Simulation summary

Compound, Symmetry, Case, Method, Remark, Magnetic moment of Co (at the transition state) [μB]
trigonal V₂N, "P3̄1m, trigonal", "Co diffusion by exchange with a vacancy, on V's site, paired with a vacancy of V", HSE06 on r2SCAN geometries, a hybrid on so coarse a k-mesh is unreliable in a metal, 1.63